WC predicts that a sheet of Mn4Se3Te (-0.75% uniaxial strain along a shortest lattice vector) (remark: doubtful) has a work function of 4.1 eV.